DFT results

B1WC run on Na3TaF8 in C2/c, #15, (100) biaxial strain, ε∥ = +2%, ε⊥ = 0 finished: computed Eg^dir = 6.788 eV
r2SCAN run on Ti2Ta2Nb2C3 in C2/m, #12 finished: lattice parameter along the a axis = 10.93 Å, cell length b = 3.128 Å, length of lattice vector c = 7.498 Å, D_calc = 9.151 g/cm^3, nearest-neighbor distance averaged over all atoms = 2.147 Å, β (conventional cell) = 105.9 °